{"formula": "the reaction CO2* → CO* + O* on Ru(10-15) precovered with 8.9 O per nm²", "case": "1.35 nm² cell", "xc": "optB88-vdW//rev-vdW-DF2", "remark": "the same calculation in rev-vdW-DF2 missed its lab check on clean surfaces' barriers; the barrier may be too high, as the path starts above the reactants' lowest state; the layer rearranges into a higher form than its reference, and a lower one may exist; the search may have missed a lower arrangement of the layer", "forward activation barrier from the adsorbed reactant [eV]": 1.04, "saddle-point energy with respect to the gaseous reactant [eV]": 0.62}
{"formula": "the reaction CH3C(CH2)CH2* → tmm* + H* on Mo(111)", "case": "tmm: trimethylenemethane", "xc": "r2SCAN+rVV10//rev-vdW-DF2", "remark": "the same calculation in rev-vdW-DF2 missed its lab check", "forward activation barrier from the adsorbed reactant [eV]": 0.36}